Calculated properties

alpha-quartz silicon dioxide (space group #154), nearest-neighbor V_O–F_O pair, charge 0, spin 1/2, about C1 symmetry, nucleus: O with 2 Si at 1.61 to 1.62 Å, 3.19 Å from the atom with the most spin / DFT-HSE06 / net p spin on the atom (in its PAW sphere) 0.009 electrons
monoclinic HfO2 (space group P21/c), Y on Hf's site, charge 0, spin 1/2, about C1 symmetry, nucleus: O with 3 Hf at 2.05 to 2.16 Å, 2.62 Å from the atom with the most spin / DFT-HSE06 (remark: a lower, rearranged state exists) / net p spin on the atom (in its PAW sphere) 0.076 electrons
beta-trisilicon tetranitride, nearest-neighbor Ge_Si–C_N pair, charge 0, spin 1/2, on the N site with 3 Si at a mean 1.73 Å, about Cs symmetry, nucleus: N with 3 Si at 1.73 Å, 2.88 Å from the atom with the most spin, mean of 2 alike / DFT-HSE06 / net p spin on the atom (in its PAW sphere) 0.008 electrons
corundum (aluminium oxide), nearest-neighbor H_i–Cl_O pair, charge +1, spin 1/2, about C1 symmetry, nucleus: O with 4 Al at 1.87 to 1.99 Å and 1 H at 2.00 Å, 2.0 Å from the atom with the most spin / DFT-HSE06 (remark: this charge is never the stable one) / net p spin on the atom (in its PAW sphere) 0.048 electrons